Q: What does HSE06 give for a defect pair of a C-site vacancy and vanadium substituting for Si in 4H-CSi (4H polytype, charge +1, spin 1, on the hexagonal site of C and the hexagonal site of Si, about C3v symmetry, nucleus: Si with 4 C at 1.88 to 1.91 Å, 5.23 Å from the atom with the most spin, mean of 6 alike) (remark: rough, as it's sensitive to the k-mesh; the isotropic part lacks core polarization)?
A: The smallest-magnitude principal value of the ²⁹Si hyperfine tensor is -0.18 MHz, the intermediate-magnitude principal value of the ²⁹Si hyperfine tensor is -0.19 MHz and the ²⁹Si principal hyperfine coupling constant of largest magnitude is -1.68 MHz.